DFT results

Within r²SCAN, InTiN2 [P4/nmm] is found to have an average volume per atom of 15.8 Å^3/atom.
In2W3N6 [P63/mcm] (spin polarization neglected) was studied in r²SCAN, where its density ρ equals 11.41 g/cm^3, its cohesive energy Ec equals 5.56 eV per atom and its N(EF) equals 0.056 per eV per atom.